Simulation summary

| compound | symmetry | functional | Θ_D (elastic) [K] |
|---|---|---|---|
| Ca3SSe2 | P-3m1 | optPBE-vdW | 364.8 |
| Al3O6Sc | P-6m2 | DFT (PBEsol) | 637.9 |
| S3SbY4 | Cmmm | DFT (PBEsol) | 361.5 |
| HgPb2Se5Sn2 | Cm | DFT (PBEsol) | 193.1 |
| C4NbTa2V | Pmmm | DFT (PBEsol) | 667.0 |
| AsAuO4 | C2/c | r2SCAN meta-GGA | 214.6 |
| HfSeH2 | R3m | BLYP | 377.9 |
| AlC2Ta | P4/mmm | DFT (PBEsol) | 662.3 |